[HISS] tetragonal SiTaTi in No. 139: density of states within about 0.2 eV of the Fermi level = 0.354 states/eV per atom
[MACE-MPA-0 (machine-learned potential)] Sr3ZnMg3Si2 in P-62m: formation energy = -0.29 eV per atom
[SCAN] tetragonal Ag2HfLiNaS4 in No. 111, -1% biaxial strain in the (001) plane: volume = 23.9 Å³ per atom
[WC] rhombohedral BaSnTe2 in No. 166: mean electron effective mass = 0.20 electron masses
[PET-OMat-S (machine-learned potential)] trigonal C3Ta3W2Zr in No. 156: lowest optical phonon at the zone centre (negative if imaginary) = 45.09 cm⁻¹
[r2SCAN] tetragonal Al6NbV in No. 123: formation energy = -0.41 eV per atom
[PET-OMat-S (machine-learned potential)] monoclinic HfO7Si2V in No. 5, at 1.5 GPa: volume = 11.9 Å³ per atom
[AM05] tetragonal Au2BaP2 in No. 139 (remark: doubtful: it includes the strain energy of another functional's geometry): formation energy = -0.49 eV per atom
[MACE-MPA-0 (machine-learned potential)] CaAg2Sn3 in P6/mmm (remark: without LO-TO splitting): highest zone-center phonon frequency = 143 cm⁻¹
[PBEsol+DMFT] hexagonal Fe5W in No. 189: calculated band gap = 0.00 eV
[GFN1-xTB (tight binding)] rhombohedral Si7Sn3 in No. 160: volume = 24.9 Å³ per atom
[PBEsol] Be2Sn2P3As in C2: bulk modulus = 75 GPa